{"compound": "amorphous Al2O3 with 7.2 OH per nm²", "system": "MoCl5 adsorbed on a full inhibitor layer of butyl(dimethylamino)dimethylsilane (bound by SiMe2(nBu)(NMe2) + H* → SiC6H15* + C2H7N; 2.7 per nm²), less one molecule per cell,, 1.11 nm² cell", "method": "r²SCAN+rVV10", "remark": "not checked against measurements; one patch of a glass that a learned potential made; the reference layer relaxed to a lower form; the slab has a lower form", "adsorption energy for molecular (undissociated) adsorption, negative if favorable [eV]": -1.22}
{"compound": "amorphous InGaZnO4 of low density (5.53 g/cm³)", "system": "H atom (neighbours Ga at 1.58 Å (which has 3 O); nearest O at 2.76 and 2.87 Å) at an O vacancy holding one H (charge -1; as H on metal; the missing O was bonded to 2 In and 1 Ga; nearest metals Ga at 2.0 Å, In at 2.6 Å, In at 2.9 Å, Ga at 2.9 Å and Zn at 3.3 Å)", "method": "r²SCAN", "remark": "such values missed their lab check, which had only other elements; a learned potential made the glass; metals trap two of the electrons, and in HSE06 such forms are almost never as stable as charge +1", "quadrupolar coupling C_Q(²H) [MHz]": 0.066, "electric field gradient asymmetry parameter": 0.13}
{"compound": "rutile TiO2 with 2 Ti replaced by Sc and 2 interstitial hydrogen in a supercell of 8 formula units", "system": "lowest arrangement found, stress-free, space group P1", "method": "HSE06 on r²SCAN+rVV10 geometries", "remark": "not checked against measurements", "computed band gap Eg [eV]": 4.15}
{"compound": "amorphous HfO2 with an areal OH density of 6.7 groups/nm²", "system": "reaction O-H* + O-Hf(NMe2)3* → (O)2Hf(NMe2)2* + HNMe2 (later ligand exchange; following O-H* + Hf(NMe2)4 → O-Hf(NMe2)3* + HNMe2; the grafted Hf is bonded to one O and one OH of the surface), 1.19 nm² cell", "method": "RPBE//r²SCAN+rVV10", "remark": "r2SCAN+rVV10 missed its lab check on barriers; one patch of a glass that a learned potential made", "activation energy Ea [eV]": 0.04, "ΔE‡_rev (adsorbed products) [eV]": 0.34, "overall reaction barrier, maximum energy rise from any state to a subsequent state, including product desorption [eV]": 0.04}
{"compound": "Si(100) (2×1) reconstructed surface with every dimer atom capped by one H", "system": "reaction Si-H* + MoCl5 → Si-Cl* + MoHCl4, 1.18 nm² cell", "method": "r²SCAN+rVV10", "remark": "this method missed its lab check on barriers", "Ea from the adsorbed state [eV]": 0.70, "apparent barrier (transition state vs. separated reactants) [eV]": -0.04}
{"compound": "α-cristobalite SiO2(101) surface with 4.9 single silanol groups per nm²", "system": "band of the bend of CH bonded to two C and Hf (the highest in wavenumber of 5 such; 2 modes per cell) at the reacting site after the step O-H* + Hf(MeCp)2Me(OMe) → O-Hf(MeCp)2(OMe)* + CH4, 1.6 nm² cell", "method": "r²SCAN+rVV10", "remark": "the product may have lower forms", "band composition (share of the assigned motion) [%]": 78}
{"compound": "β-Si3N4", "space_group": "P63/m", "system": "Rh on Si's site, net spin 1 μB at charge 0 and 2 μB at charge -1", "method": "DD-r²SCAN + one-dimensional multiphonon theory with HSE06 coupling", "remark": "from an extrapolated curve; other routes probably dominate; such values missed their lab check badly, and real capture can be far faster", "hole-capture cross section of the -1 charge state at 300 K, direct multiphonon process [cm²]": 5.7e-21}
{"compound": "the gas-phase reaction Ru(C6H6) + C6H5OH → RuH(OC6H5)(C6H6)", "system": "second reactant: a molecular model of a phenolic hydroxyl; surface modeled: an oxidised carbon mask, or a resist", "method": "transition-state theory with Eckart tunneling on r²SCAN-D4//ωB97X-D3(BJ) (ωB97X-V for some structures)", "remark": "not checked against measurements; another of the model's groups binds in the highest saddle, which may lie too low; needs a change of spin, so may be far slower; overstated, as the saddle lies below the reactants", "log10(k∞/cm³ molecule⁻¹ s⁻¹) at 100 °C on the singlet surface": -9.6, "log10(k∞/cm³ molecule⁻¹ s⁻¹) at 200 °C on the singlet surface": -9.5, "log10(k∞/cm³ molecule⁻¹ s⁻¹) at 300 °C on the singlet surface": -9.5, "log10(k∞/cm³ molecule⁻¹ s⁻¹) at 400 °C on the singlet surface": -9.6}
{"compound": "vapor-phase conversion of CoCl2 and SiH3 into CoCl and SiH3Cl by an abstraction mechanism", "method": "PW6B95-D3(BJ)//ωB97X-D3(BJ)", "remark": "the same calculation in ωB97M-V missed its lab check on activation energies; the saddle lies below the separated products; part of the path wasn't followed, so the barrier may be higher", "transition-state enthalpy at 298 K (relative to the separated reactants, triplet path) [kJ/mol]": -135.6}
{"compound": "amorphous gallium-zinc oxide (2:1 Ga:Zn)", "system": "Ga atom (with a share of the trapped electrons; neighbours O at 1.87, 1.87 and 1.98 Å; nearest metal Ga at 2.60 Å; 1.51 Å from the defect) at an O vacancy (charge 0; the missing O was bonded to 2 Ga and 1 Zn; nearest metals Ga at 1.5 Å, Ga at 1.7 Å, Zn at 2.2 Å, Ga at 3.2 Å and Ga at 3.3 Å)", "method": "r²SCAN", "remark": "such values missed their lab check; a learned potential made the glass", "quadrupole interaction constant C_Q of the ⁷¹Ga nucleus [MHz]": 18.2, "electric field gradient asymmetry parameter": 0.74}
{"compound": "wurtzite GaN", "space_group": "P63mc", "system": "Pt on Ga's site, net spin 2 μB at charge -1 and 1 μB at charge -2", "method": "HSE06", "remark": "the carrier changes its orbital on the way; from an extrapolated curve; such barriers missed their lab check, and real ones can be far lower", "hole capture barrier Eb (classical, CCD, initial charge state q = -2) [eV]": 2.31}
{"compound": "reaction 6 Al(N(CH3)2)3(g) + 1/2 [ScCl3]2(g) → Al3Sc(s) + 3 AlCl(g) + 18 CH3NCH2(g) + 9 H2(g)", "method": "r²SCAN+rVV10//rev-vdW-DF2", "remark": "this method missed its lab check, putting depositions too far uphill", "electronic reaction energy ΔEr [eV]": 34.43, "ΔG_rxn (200 °C, each gas at 1 bar) [eV]": 14.26, "ΔG_rxn (300 °C, each gas at 1 bar) [eV]": 10.75, "ΔG_rxn (400 °C, each gas at 1 bar) [eV]": 7.22}
{"compound": "bond-breaking step BCl2* → BCl* + Cl* on boron-precovered ruthenium (0001), 23.6 B nm⁻²", "system": "1.02 nm² cell", "method": "harmonic transition-state theory on rev-vdW-DF2", "remark": "this method missed its lab check on clean surfaces' barriers; the layer has a lower arrangement that the search missed; the barrier may be too high, as the path starts above the reactants' lowest state; the surface itself rearranges; the layer rearranges into a lower form than its reference; the search may have missed a lower arrangement of the layer", "200 °C forward rate constant, log10(k/s⁻¹)": 6.2, "300 °C forward rate constant, log10(k/s⁻¹)": 7.3, "400 °C forward rate constant, log10(k/s⁻¹)": 8.1}
{"compound": "gas-phase DI channel e⁻ + CClBr2 → 2e⁻ + CBr2⁺ + Cl", "method": "ωB97M-V//ωB97X-D3(BJ)", "remark": "not checked against measurements", "reaction threshold energy from thermochemistry at 0 K [eV]": 11.77}
{"compound": "ordered Hf0.5Zr0.5O2", "space_group": "No. 7", "system": "F_{O}-H_{i} associate, polar orthorhombic phase, Hf and Zr in alternate (001) planes, charge -1, spin 1/2, on the O site with 1 Hf and 2 Zr at a mean 2.11 Å, about C1 symmetry, nucleus: Zr with 1 H at 2.04 Å, 6 O at 2.06 to 2.55 Å and 1 F at 2.50 Å, 3.51 Å from the atom with the most spin", "method": "HSE06", "remark": "hardly checked against measurements for such a metal; this charge is never the stable one; much of the isotropic part may be the PAW potential's error; the isotropic part is numerically unsure by about 3 MHz; the orbital term is left out, and may be large; the isotropic part lacks core polarization", "isotropic hyperfine parameter a for zirconium-91 [MHz]": 16.6}
{"compound": "Y + Zr system (two neutral atoms in free space)", "system": "lowest electronic state found, positive if the Zr end is positive", "method": "scalar-relativistic r²SCAN", "electric dipole moment at an internuclear distance of 0.7 Å [D]": -0.38, "electric dipole moment at an internuclear distance of 0.8 Å [D]": -0.09, "electric dipole moment at an internuclear distance of 0.9 Å [D]": -0.09, "electric dipole moment at an internuclear distance of 1 Å [D]": -0.16, "electric dipole moment at an internuclear distance of 1.1 Å [D]": -0.10, "electric dipole moment at an internuclear distance of 1.2 Å [D]": 0.01}
{"compound": "amorphous Ga-Zn oxide (Ga:Zn = 1:5)", "system": "O atom (bonded to 4 Zn; 2.87 Å from the defect) (the lower in coupling of 2 such) at an O vacancy holding two H (charge +2; as one H on metal and a hydroxyl; the missing O was bonded to 2 Ga and 1 Zn; nearest metals Ga at 1.4 Å, Zn at 1.9 Å, Ga at 2.3 Å, Zn at 3.6 Å and Zn at 3.6 Å)", "method": "LAK on r²SCAN geometries", "remark": "such values missed their lab check; a learned potential made the glass; includes a lasting rearrangement of the glass; the sign means little, as η is near 1", "¹⁷O quadrupolar coupling constant C_Q [MHz]": -1.77}
{"compound": "β-ZrF4(100) with one ZrF4 adunit", "system": "reaction Zr* + F* + Ga(NMe2)3(g) → Zr(NMe2)* + GaF(NMe2)2(g) at the added Zr atom (originally bonded to 6 F), 1.54 nm² cell", "method": "HSE06-D3(BJ)//r²SCAN+rVV10", "remark": "not checked against measurements", "energy change on ligand uptake [eV]": 0.01}
{"compound": "wurtzite InN", "space_group": "P63mc", "system": "As on N's site, with the pure elements as reservoirs", "method": "HSE06", "remark": "an unsure finite-size correction; not checked against measurements", "E_form (EF at midgap) [eV]": 0.97, "most stable charge state with the Fermi level at midgap [e]": 0.00, "energy of formation for net charge 0 with the electron chemical potential at the VBM [eV]": 0.97}
{"compound": "loss of F⁻ from NiFCl on gas-phase electron attachment to leave neutral NiCl", "method": "B2GP-PLYP-D3(BJ)//ωB97X-D3(BJ)", "remark": "not checked against measurements; spin-contaminated; an electronic state is unsure", "reaction threshold energy from thermochemistry at 0 K [eV]": 1.87}
{"compound": "In2O3 (amorphous)", "system": "O atom (bonded to 4 In; 3.28 Å from the defect) at interstitial H (charge -1; as a hydroxyl; nearest metals In at 2.6 Å, In at 2.7 Å, In at 2.7 Å, In at 2.8 Å and In at 2.9 Å)", "method": "LAK on r²SCAN geometries", "remark": "such values missed their lab check; a learned potential made the glass; it may ionize in a larger cell; metals trap two of the electrons, and in HSE06 such forms are almost never as stable as charge +1", "¹⁷O quadrupolar coupling constant C_Q [MHz]": 1.51}
{"compound": "the reaction CCCHO* → CHCC* + O* on Mo(111)", "method": "rev-vdW-DF2", "remark": "not checked against measurements", "energy change of the surface reaction, each species adsorbed on its own [eV]": -0.88}
{"compound": "the aqueous cleavage of the B-O bond of BF2-OSi(OH)3 (a cluster model of borosilicate glass) by OH⁻", "system": "3 further explicit waters, etchant at 1 mol/L, associative path", "method": "PBE0-D3(BJ)/SMD//B3LYP-D4", "remark": "this method missed its lab check; no saddle was found, so a constrained structure stands in for it", "Gibbs activation energy ΔG‡ of TS1 measured from the separate reactants (2 H transfers with formation of the B-O bond, 25 °C) [kJ mol⁻¹]": -21.0, "Gibbs energy at 25 °C of the second transition state, where the boron–oxygen bond breaks, referenced to infinitely separated reactants [kJ mol⁻¹]": -18.6}
{"compound": "IrAl", "space_group": "No. 221", "system": "Cl trapped at a vacancy of Al, Cl next to 8 Ir and 6 Al, including the vacancy's formation, Cl taken from Cl2 gas, removed Al referred to the pure element", "method": "r²SCAN", "remark": "not checked against measurements; the real crystal is probably full of vacancies, unlike this ideal one", "solution energy without ZPE correction [eV]": 5.93, "solution energy E_sol including zero-point energy [eV]": 5.95}